* KAuO2 in Cmcm, orthorhombic, +1.5% biaxial strain in the (001) plane, other dimensions held: DFT-r2SCAN lowest zone-center optical phonon frequency (negative if imaginary) 87.71 cm-1, direction-averaged optical dielectric constant 3.425, orientationally averaged refractive index in the long-wavelength limit 1.851
* Li5Ni in P-62m, hexagonal: DFT-PBEsol lowest zone-center optical phonon frequency (negative if imaginary) 120.8 cm-1
* Pd3LiAg2O6 in P2/m: DFT-r2SCAN lowest zone-center optical phonon frequency (negative if imaginary) 100.6 cm-1
* Ni2AuGa in P4/mmm, tetragonal, -2.4% biaxial strain in the (001) plane: DFT-r2SCAN lowest zone-center optical phonon frequency (negative if imaginary) 91.03 cm-1
* Sn3Te2Se in P-3m1, trigonal: DFT-PBEsol lowest zone-center optical phonon frequency (negative if imaginary) 28.76 cm-1
* MoNiGe2 in P4mm, tetragonal: PET-OMat-S (machine-learned potential) lowest zone-center optical phonon frequency (negative if imaginary) 35.34 cm-1
* ilmenite-type MgGeO3: DFT-PBEsol lowest zone-center optical phonon frequency (negative if imaginary) 197.1 cm-1, direction-averaged optical dielectric constant 3.673, orientationally averaged refractive index in the long-wavelength limit 1.917, birefringence n∥ − n⊥ relative to the optic axis -0.091; vs expt.: MgGeO3 (phase not stated): refractive index = 1.759 (at 589 nm, greatest principal value)
* V2SiMoC4 in P3m1, trigonal, -1% biaxial strain in the (0001) plane: PET-MAD-S 1.6 (machine-learned potential) lowest zone-center optical phonon frequency (negative if imaginary) 83.53 cm-1
* K2AgIrCl6 in P-3m1, trigonal, +1% uniaxial strain along [1-100], other dimensions held: DFT-PBEsol lowest zone-center optical phonon frequency (negative if imaginary) -31.16 cm-1
* K4OCl2 in I4/mmm, tetragonal: N12 lowest zone-center optical phonon frequency (negative if imaginary) 40.04 cm-1
* AuCu I, -0.8% uniaxial strain along [001]: EAM (force field) lowest zone-center optical phonon frequency (negative if imaginary) 141.3 cm-1
* MgY2F8 in C2/m: DFT-HSE06 lowest zone-center optical phonon frequency (negative if imaginary) 111.6 cm-1
* ordered Mg0.25Hg0.75Te in R3m, rhombohedral: DFT-r2SCAN lowest zone-center optical phonon frequency (negative if imaginary) 17.70 cm-1, κ_lat ⊥ c at 300 K 1.301 W/m-K
* ordered SrHgP0.5As0.5 in P-6m2, hexagonal: DFT-r2SCAN lowest zone-center optical phonon frequency (negative if imaginary) 31.10 cm-1
* Sc2SnSe in R-3m, rhombohedral, on the lattice of Sc2GeSe: MACE-MPA-0 (machine-learned potential) lowest zone-center optical phonon frequency (negative if imaginary) 148.9 cm-1
* HfV2WO10 in P4: PET-OMat-S (machine-learned potential) lowest zone-center optical phonon frequency (negative if imaginary) 42.81 cm-1